Computed values

Calculations on B2 ZnAu (Pm-3m, No. 221) with GGA-PBE yield a lattice parameter a of 3.189 Å, a ρ_calc of 13.43 g/cm^3, a mean nearest-neighbor separation of 2.762 Å, a shortest bond length from Zn to its first coordination sphere of 2.762 Å and a maximum first-shell bond length around zinc of 2.762 Å. As measured, ZnAu (Pm-3m) has a = 3.152 Å (CsCl type (B2)).